| crystal | symmetry | method | bulk modulus [GPa] |
|---|---|---|---|
| LuNi2RhB2 | Imma | r²SCAN | 222 |
| tetragonal manganese palladium telluride (MnPdTe) | P4/nmm, No. 129 | r2SCAN+rVV10 | 82 |
| trigonal Zr3Sc3N2S4 | P3m1, No. 156 | r²SCAN | 152 |
| AlB2-type LuB2 | P6/mmm | PBE | 178 |